Calculated properties

Formula	Space group	Functional	Remark	Formation energy [eV atom⁻¹]
Cs2Ag4Cl4IBr	Pm, monoclinic	PET-OMat-S (machine-learned potential)	-	-1.06
HfZrW2O10	P1	DFT-LDA	-	-3.01
LiLaBi2	P4/nmm, tetragonal	PET-OMat-S (machine-learned potential)	-	-0.74
Os2P2NCl	Pc, monoclinic	DFT (PBE)	doubtful: it includes the strain energy of another functional's geometry	0.14